Computed values

r²SCAN+rVV10 predicts that monoclinic BiCuO₂ (space group P2₁/m) (temp. 300 K) has a median group velocity v_g of the heat carriers in the most thermally resistive direction of 1.2 km s⁻¹ and a median τ of heat-carrying phonons along the direction of lowest κ of 29 ps.

r²SCAN predicts that orthorhombic Sr₂BN₂Cl (space group Pnma) (temp. 300 K) has a κ-weighted median phonon group velocity for transport along the most conductive direction of 1.6 km s⁻¹ and a κ-weighted median phonon lifetime for transport along the most conductive direction of 6.2 ps.

r²SCAN+U+rVV10 gives triclinic MnMo₂O₈ (space group P1̄) (temp. 600 K) a κ-weighted median phonon group velocity for transport along the most conductive direction of 3.2 km s⁻¹ and a κ-weighted median phonon lifetime for transport along the most conductive direction of 6.1 ps.

r²SCAN+rVV10 predicts that hexagonal antiperovskite Ba3SbN (space group P63/mmc) (at 300 K) has a median group velocity v_g of the heat carriers in the most thermally resistive direction of 1.2 km s⁻¹ and a median τ of heat-carrying phonons along the direction of lowest κ of 6.8 ps.

r²SCAN+rVV10 predicts that monoclinic CaBi₂O₄ (space group C2/m) (temp. 300 K) has a median group velocity v_g of the heat carriers in the most thermally resistive direction of 1.5 km s⁻¹ and a median τ of heat-carrying phonons along the direction of lowest κ of 22 ps.

r²SCAN+rVV10 gives BaDyCuTe3 (space group Cmcm) (at 600 K) a κ-weighted median phonon group velocity for transport along the most conductive direction of 1.4 km s⁻¹ and a κ-weighted median phonon lifetime for transport along the most conductive direction of 5.3 ps.

r²SCAN+rVV10 predicts that Ga2Te3 (space group Imm2) (at 600 K) has a κ-weighted median phonon group velocity for transport along the most conductive direction of 1.4 km s⁻¹ and a κ-weighted median phonon lifetime for transport along the most conductive direction of 6.2 ps.

r²SCAN+rVV10 predicts that monoclinic tellurium dioxide (space group C2/c) (temp. 300 K) has a median group velocity v_g of the heat carriers in the most thermally resistive direction of 1.2 km s⁻¹ and a median τ of heat-carrying phonons along the direction of lowest κ of 11 ps.